Computed values

At the PBEsol+SOC level, a neutral Li interstitial in AgCuAsO4 [I-4] (28-atom cell) shows a M_tot per cell of 2.928 μ_B, a highest spin magnetic moment among all atomic sites of 0.433 μ_B and a maximum absolute site-resolved orbital moment m_orb of 0.099 μ_B.
According to HSEsol, a neutral selenium vacancy (VSe) in Np1 O1 Se1 [P4/nmm, #129] (24-atom simulation cell) has a M_tot per cell of 26 μ_B and a highest spin magnetic moment among all atomic sites of 3.139 μ_B.
At the vdW-DF-cx level, a tin atom occupying a bismuth lattice site (SnBi) in Ba2 Bi1 Lu1 O6 [R-3, #148] (substituted fraction x = 1/4) shows a M_tot per cell of 1 μ_B and a highest spin magnetic moment among all atomic sites of 0.094 μ_B.
According to rVV10, V substituting for Te in TeO2 [C2/c] (1 in 8) has a M_tot per cell of 1 μ_B and a highest spin magnetic moment among all atomic sites of 0.743 μ_B.
At the PBEsol level, a palladium atom occupying a germanium lattice site (PdGe) in L12 Fe3Ge (substituted fraction x = 1/8) (remark: doubtful) shows a M_tot per cell of 53.18 μ_B.
According to r2SCAN+rVV10, a neutral interstitial argon atom (Ar_i) in Ca1 Ge2 Mn1 O7 [C2, #5] (33-atom simulation cell) has a M_tot per cell of 9 μ_B and a highest spin magnetic moment among all atomic sites of 2.638 μ_B.
At the LDA level, a neutral aluminum vacancy (VAl) in Al1 H1 O3 Sr2 [I4mm, #107] (35-atom simulation cell) (remark: doubtful: the moment doesn't fit the electron count, so bands are partly filled on this k-mesh) shows a M_tot per cell of 2.85 μ_B and a highest spin magnetic moment among all atomic sites of 0.390 μ_B.
At the HSE06 level, a neutral arsenic vacancy (VAs) (site 3 of 6) in Al2 As3 In1 [P3m1, #156] (36-atom simulation cell) (remark: doubtful) shows a M_tot per cell of 1 μ_B.
At the WC level, a neutral mercury antisite on the sulfur site (HgS) (site 1 of 5) in Cd1 Hg3 S5 Zn1 [Cm, #8] (30-atom simulation cell) (remark: doubtful) shows a M_tot per cell of 0.002 μ_B.
At the r2SCAN level, a neutral chlorine vacancy (VCl) (next to 2 Cl) in Ag1 Cl7 Rb2 [C2/m, #12] (40-atom simulation cell) shows a M_tot per cell of 1 μ_B and a highest spin magnetic moment among all atomic sites of 0.358 μ_B.
At the PBEsol level, an antimony atom occupying a sulfur lattice site (SbS) (site 1 of 2) in ordered ZnS0.5Te0.5 [R3m, #160] (substituted fraction x = 1/8) (remark: doubtful) shows a M_tot per cell of 0.425 μ_B and a highest spin magnetic moment among all atomic sites of 0.043 μ_B.
According to vdW-DF-cx, a copper atom occupying a germanium lattice site (CuGe) in orthorhombic perovskite ZnGeO3 (substituted fraction x = 1/8) has a M_tot per cell of 1 μ_B and a highest spin magnetic moment among all atomic sites of 0.380 μ_B.
According to PBEsol, a tantalum atom occupying a tin lattice site (TaSn) in a sheet of S4 Sn1 Te1 (substituted fraction x = 1/12) has a M_tot per cell of 1 μ_B and a highest spin magnetic moment among all atomic sites of 0.220 μ_B.
According to PBEsol, a sodium atom occupying a calcium lattice site (NaCa) in Ca1 Ga2 O4 [Fd-3m, #227] (substituted fraction x = 1/4) has a M_tot per cell of 1 μ_B and a highest spin magnetic moment among all atomic sites of 0.180 μ_B.
According to PBEsol, a bismuth atom occupying a tellurium lattice site (BiTe) (site 1 of 2) in Mg3 Se4 Te2 Zn3 [P3m1, #156] (substituted fraction x = 1/6) (remark: doubtful: the moment doesn't fit the electron count, so bands are partly filled on this k-mesh) has a M_tot per cell of 0.556 μ_B and a highest spin magnetic moment among all atomic sites of 0.106 μ_B.
At the LDA level, a neutral iodine vacancy (VI) (1-fold site) in H2 I2 O3 Pb3 [P-1, #2] (40-atom simulation cell) shows a M_tot per cell of 1 μ_B and a highest spin magnetic moment among all atomic sites of 0.680 μ_B.
According to PBEsol, Cd substituting for Ga in Ga3VO7 [R3m] (1 in 9) has a M_tot per cell of 1 μ_B and a highest spin magnetic moment among all atomic sites of 0.151 μ_B.
According to r2SCAN+rVV10, Au substituting for Mo in wolframite-type NiMoO4 [P2/c] (1 in 4) (remark: not the ground state) has a M_tot per cell of 7 μ_B and a highest spin magnetic moment among all atomic sites of 1.605 μ_B.
At the r2SCAN+rVV10 level, an antimony atom occupying a sulfur lattice site (SbS) (site 3 of 3) in Mo2 S3 Te5 W2 [P3m1, #156] (substituted fraction x = 1/12) (remark: doubtful: the moment doesn't fit the electron count, so bands are partly filled on this k-mesh) shows a M_tot per cell of 0.736 μ_B and a highest spin magnetic moment among all atomic sites of 0.083 μ_B.
At the TASK level, Sr substituting for Y (site 2 of 2) in YInO3 [P63cm] (1 in 6) shows a M_tot per cell of 1 μ_B and a highest spin magnetic moment among all atomic sites of 0.099 μ_B.
According to r2SCAN, a boron atom occupying a carbon lattice site (BC) in C4 Fe1 Hg1 N4 S4 [I-4, #82] (x_B = 25%) has a M_tot per cell of 5 μ_B and a highest spin magnetic moment among all atomic sites of 3.638 μ_B.
At the r2SCAN level, a manganese atom occupying a copper lattice site (MnCu) in Ag1 Cu2 P1 S4 [I-42m, #121] (substituted fraction x = 1/8) shows a M_tot per cell of 4 μ_B and a highest spin magnetic moment among all atomic sites of 3.759 μ_B.
At the optB88-vdW level, a neutral nitrogen vacancy (VN) (site 2 of 3) in C3 Cs1 N3 Ni1 S3 [P2_1/c, #14] (44-atom simulation cell) shows a M_tot per cell of 7 μ_B and a highest spin magnetic moment among all atomic sites of 1.409 μ_B.
According to r2SCAN+D3(BJ)-ATM, Cl substituting for O (site 3 of 3) in Y2V2O7 [C2/m] (1 in 21) has a M_tot per cell of 7 μ_B and a highest spin magnetic moment among all atomic sites of 1.273 μ_B.